Crystal  Symmetry  System  Functional  Remark  Result
a parallel bilayer of boron phosphide on MoS2 in AbA Bc stacking  -  sites lettered from the bottom, anions in capitals, strained to a common lattice  optB86b-vdW  not checked against measurements  dipole potential step (upper vacuum relative to lower vacuum) 239.7 mV; wavenumber of the rigid-layer shear mode 29.9 cm-1; out-of-plane rigid-layer mode frequency 60.1 cm-1
N on O's site in amorphous In-Ga-Zn oxide (In:Ga:Zn = 1:1:2)  -  at an O site originally bonded to Zn at 1.96 Å, Zn at 1.97 Å, Zn at 2.12 Å, In at 2.17 Å  HSE06 (relaxed in HSE06)  a learned potential made the glass; not checked against measurements, and a related check on crystals missed; one site in one model  defect correlation energy U_eff 0.89 eV
InN  P6₃mc  inversion boundary (IDB* model) with (101̄0) boundary plane, 2% biaxial compressive strain in the plane  LDA on r²SCAN geometries  not checked against measurements  fault energy per unit area 272 mJ/m²
isolated Ne atom on suspended monolayer h-BN with one B monovacancy  -  physisorbed  r²SCAN+rVV10  -  total magnetic moment 1 μB; size of the largest atomic moment that opposes the main one (in its PAW sphere) 0.55 μB; size of the largest atomic moment (in its PAW sphere) 0.61 μB